When an extra Ir atom in amorphous Ni60Nb40 (relaxed from the largest voids, mean over sites) is calculated with r²SCAN (remark: this method missed its lab check; a learned potential made the glass; single hops understate the barrier to diffusion), the minimum single-hop barrier is 1.53 eV.
We ran r²SCAN on amorphous Zr₄₁Si₁₁N₄₈ with one added Cu atom (optimized from starting points in the largest free-volume pockets, avg. over sites) (remark: this method missed its lab check; a learned potential made the glass; other atoms move most in some hops; single hops understate the barrier to diffusion) and found that its minimum single-hop barrier is 0.62 eV and its solution energy at the easiest hop's saddle against bulk Cu is 1.27 eV.
When amorphous MoN with one added W atom (optimized from starting points in the largest free-volume pockets, avg. over sites) is calculated with RPBE on r2SCAN geometries (remark: the same calculation in r2SCAN missed its lab check; a learned potential made the glass; other atoms move most in some hops; some hops end in hardly any well; single hops understate the barrier to diffusion), the minimum single-hop barrier is 1.07 eV and the solution energy at the easiest hop's saddle against bulk W is 1.99 eV.
When amorphous Cu₅₀Zr₅₀ with one added Cu atom (optimized from starting points in the largest free-volume pockets, avg. over sites) is calculated with r²SCAN (remark: this method missed its lab check; a learned potential made the glass; other atoms move most in some hops; single hops understate the barrier to diffusion), the minimum single-hop barrier is 0.71 eV.
We ran PBEsol on r2SCAN geometries on an extra Pd atom in amorphous Ti42C17N41 (relaxed from the largest voids, mean over sites) (remark: the same calculation in r2SCAN missed its lab check; a learned potential made the glass; other atoms move most in some hops; some hops end in hardly any well; single hops understate the barrier to diffusion) and found that its minimum single-hop barrier is 0.99 eV and its solution energy at the easiest hop's saddle against bulk Pd is 1.12 eV.
When amorphous W₂N with one added Pt atom (optimized from starting points in the largest free-volume pockets, avg. over sites) is calculated with r²SCAN (remark: this method missed its lab check; a learned potential made the glass; some hops end in hardly any well; single hops understate the barrier to diffusion), the minimum single-hop barrier is 2.32 eV and the solution energy at the easiest hop's saddle against bulk Pt is 2.39 eV.
We ran PBEsol on r2SCAN geometries on amorphous Pd₈₀Si₂₀ with one added Rh atom (optimized from starting points in the largest free-volume pockets, avg. over sites) (remark: the same calculation in r2SCAN missed its lab check; a learned potential made the glass; single hops understate the barrier to diffusion) and found that its minimum single-hop barrier is 0.97 eV.
We ran RPBE on r2SCAN geometries on amorphous WN with one added Cu atom (optimized from starting points in the largest free-volume pockets, avg. over sites) (remark: the same calculation in r2SCAN missed its lab check; a learned potential made the glass; other atoms move most in some hops; single hops understate the barrier to diffusion) and found that its minimum single-hop barrier is 0.88 eV and its solution energy at the easiest hop's saddle against bulk Cu is 1.97 eV.
When amorphous W₂N with one added Cu atom (optimized from starting points in the largest free-volume pockets, avg. over sites) is calculated with r²SCAN (remark: this method missed its lab check; a learned potential made the glass; other atoms move most in some hops; the glass settled further at some sites; a lower path may be missing; single hops understate the barrier to diffusion), the minimum single-hop barrier is 1.01 eV and the solution energy at the easiest hop's saddle against bulk Cu is 1.88 eV.
When amorphous Ta₃₆Si₁₄N₅₀ with one added Au atom (optimized from starting points in the largest free-volume pockets, avg. over sites) is calculated with RPBE on r2SCAN geometries (remark: the same calculation in r2SCAN missed its lab check; a learned potential made the glass; the glass settled further at some sites; other atoms move most in some hops; single hops understate the barrier to diffusion), the minimum single-hop barrier is 1.22 eV and the solution energy at the easiest hop's saddle against bulk Au is 2.64 eV.
We ran RPBE on r2SCAN geometries on amorphous Ti₄₂Si₈N₅₀ with one added Ag atom (optimized from starting points in the largest free-volume pockets, avg. over sites) (remark: the same calculation in r2SCAN missed its lab check; a learned potential made the glass; the glass settled further at some sites; single hops understate the barrier to diffusion) and found that its minimum single-hop barrier is 1.80 eV and its solution energy at the easiest hop's saddle against bulk Ag is 2.97 eV.
When amorphous W₄N with one added W atom (optimized from starting points in the largest free-volume pockets, avg. over sites) is calculated with PBEsol on r2SCAN geometries (remark: the same calculation in r2SCAN missed its lab check; a learned potential made the glass; single hops understate the barrier to diffusion), the minimum single-hop barrier is 1.34 eV and the solution energy at the easiest hop's saddle against bulk W is 2.95 eV.
When amorphous WN with one added Zr atom (optimized from starting points in the largest free-volume pockets, avg. over sites) is calculated with r²SCAN (remark: this method missed its lab check; a learned potential made the glass; single hops understate the barrier to diffusion), the minimum single-hop barrier is 1.57 eV and the solution energy at the easiest hop's saddle against bulk Zr is -0.93 eV.
We ran PBEsol on r2SCAN geometries on amorphous W₂C with one added Ru atom (optimized from starting points in the largest free-volume pockets, avg. over sites) (remark: the same calculation in r2SCAN missed its lab check; a learned potential made the glass; the glass settled further at some sites; single hops understate the barrier to diffusion) and found that its minimum single-hop barrier is 2.02 eV and its solution energy at the easiest hop's saddle against bulk Ru is 2.50 eV.
When an extra Mo atom in amorphous Ti38B25N37 (relaxed from the largest voids, mean over sites) is calculated with r²SCAN (remark: this method missed its lab check; a learned potential made the glass; the glass settled further at some sites; single hops understate the barrier to diffusion), the minimum single-hop barrier is 2.33 eV and the solution energy at the easiest hop's saddle against bulk Mo is 2.71 eV.
We ran RPBE on r2SCAN geometries on an extra Cu atom in amorphous Ru50Ta50 (relaxed from the largest voids, mean over sites) (remark: the same calculation in r2SCAN missed its lab check; a learned potential made the glass; single hops understate the barrier to diffusion) and found that its minimum single-hop barrier is 1.03 eV.
We ran PBEsol on r2SCAN geometries on amorphous Ta₅₀Si₂₀N₃₀ with one added Ir atom (optimized from starting points in the largest free-volume pockets, avg. over sites) (remark: the same calculation in r2SCAN missed its lab check; a learned potential made the glass; the glass settled further at some sites; single hops understate the barrier to diffusion) and found that its minimum single-hop barrier is 1.48 eV and its solution energy at the easiest hop's saddle against bulk Ir is 1.01 eV.
We ran r²SCAN on amorphous Cu₅₀Ta₅₀ with one added Al atom (optimized from starting points in the largest free-volume pockets, avg. over sites) (remark: this method missed its lab check; a learned potential made the glass; single hops understate the barrier to diffusion) and found that its minimum single-hop barrier is 1.14 eV.
When amorphous Ru₃₇Ta₃₇N₂₆ with one added Ta atom (optimized from starting points in the largest free-volume pockets, avg. over sites) is calculated with PBEsol on r2SCAN geometries (remark: the same calculation in r2SCAN missed its lab check; a learned potential made the glass; single hops understate the barrier to diffusion), the minimum single-hop barrier is 2.04 eV and the solution energy at the easiest hop's saddle against bulk Ta is 2.11 eV.
When amorphous W₃₆Si₁₄N₅₀ with one added Ti atom (optimized from starting points in the largest free-volume pockets, avg. over sites) is calculated with RPBE on r2SCAN geometries (remark: the same calculation in r2SCAN missed its lab check; a learned potential made the glass; some hops don't start from their lowest state; the glass settled further at some sites; other atoms move most in some hops; single hops understate the barrier to diffusion), the minimum single-hop barrier is 1.32 eV and the solution energy at the easiest hop's saddle against bulk Ti is -0.48 eV.
When amorphous Ta₅₀Si₂₀N₃₀ with one added Ta atom (optimized from starting points in the largest free-volume pockets, avg. over sites) is calculated with r²SCAN (remark: this method missed its lab check; a learned potential made the glass; other atoms move most in some hops; some hops don't start from their lowest state; single hops understate the barrier to diffusion), the minimum single-hop barrier is 1.85 eV and the solution energy at the easiest hop's saddle against bulk Ta is 1.89 eV.
When an extra Ag atom in amorphous Ta36Si14N50 (relaxed from the largest voids, mean over sites) is calculated with RPBE on r2SCAN geometries (remark: the same calculation in r2SCAN missed its lab check; a learned potential made the glass; other atoms move most in some hops; some hops don't start from their lowest state; the glass settled further at some sites; single hops understate the barrier to diffusion), the minimum single-hop barrier is 1.37 eV and the solution energy at the easiest hop's saddle against bulk Ag is 3.05 eV.
When amorphous Ru₇₀Ta₃₀ with one added Ag atom (optimized from starting points in the largest free-volume pockets, avg. over sites) is calculated with r²SCAN (remark: this method missed its lab check; a learned potential made the glass; single hops understate the barrier to diffusion), the minimum single-hop barrier is 1.78 eV.
When an extra Zr atom in amorphous Ti42C17N41 (relaxed from the largest voids, mean over sites) is calculated with RPBE on r2SCAN geometries (remark: the same calculation in r2SCAN missed its lab check; a learned potential made the glass; other atoms move most in some hops; single hops understate the barrier to diffusion), the minimum single-hop barrier is 1.16 eV and the solution energy at the easiest hop's saddle against bulk Zr is -0.39 eV.